First-principles data

Crystal & Symmetry & System & Functional & Electronic DOS in a window of about ±0.2 eV centered on the Fermi energy [states/eV per atom] \\
\hline
As2 Au1 Ba2 Cu1 & P-6m2 & under 8 GPa pressure & vdW-DF3-opt2 & 0.103 \\
Al3 Ni1 Ti2 & Cmmm & cell parameters taken from Ti2PtAl3 & r2SCAN & 0.716 \\
Au2CuIn4 & R-3m & - & HSE06 & 0.344 \\
TiNi4Ag & F-43m & at 10 GPa & PBEsol & 0.647 \\